1. (11-20)-oriented H-phase AlTi2C surface, 6.1-Å-thick slab: optB88-vdW (remark: doubtful: it includes the strain energy of another functional's geometry) surface energy 2.66 J m⁻²
2. SnFeMn2 (Ama2, #40): LDA calculated Eg 0.00 eV
3. α-quartz GeO2 (P3221), (0001) surface, 9.5 Å film: PBE calculated Eg 3.62 eV; vs experimental value: bulk GeO2 (hexagonal, quartz type, P3121): band gap = 6.6 eV
4. ZrCo2Si2 (I4/mmm, #139): LDA (remark: doubtful: it includes the strain energy of another functional's geometry) ΔHf -0.92 eV per atom
5. BAs (P63/mmc), sheet, 2 layers: rev-vdW-DF2 electron affinity (EA) 4.83 eV
6. CrCoS2Br2, neutral Br on the S site (site 2 of 2) in a sheet, supercell size: 36 atoms: PBE DOS within ~0.4 eV of EF 0.364 states/eV per atom, spin polarisation in the vicinity of the Fermi level 7.84 %, net spin magnetisation per cell 18.29 Bohr magnetons, maximum spin magnetic moment on a single atom 3.021 Bohr magnetons
7. GaInSbAs (R3m, #160), Sn-on-In substitution, 1-in-7 replacement: SCAN (remark: doubtful) DOS within ~0.4 eV of EF 0.159 states/eV per atom
8. SiGe (R-3m, #166), Sn-on-Ge substitution (next to 4 Ge), 1-in-16 replacement: r²SCAN energy of substitution 0.52 eV
9. K2TiF6 (P-3m1): SevenNet-0 (machine-learned potential) ΔHf -3.25 eV per atom
10. TaS2, neutral S vacancy in a sheet, under +4% of biaxial strain in its plane, 36-atom cell: PBEsol (remark: doubtful: the moment doesn't fit the electron count, so bands are partly filled on this k-mesh) net spin magnetisation per cell 1.168 Bohr magnetons, maximum spin magnetic moment on a single atom 0.085 Bohr magnetons
11. AuPt (R-3m, #166): MACE-MPA-0 (machine-learned potential) ΔHf 0.03 eV per atom
12. GeSi3C3Sn (P3m1, #156): PBE cell volume per atom 14.3 Å³/atom